Computed values

compound & symmetry & theory & incompressibility [GPa] \\
\hline
tetragonal NiLaPO & P4/nmm & r2SCAN meta-GGA & 103 \\
tetragonal ScZrGe (scandium zirconium germanide) & P4/nmm & r2SCAN meta-GGA & 95 \\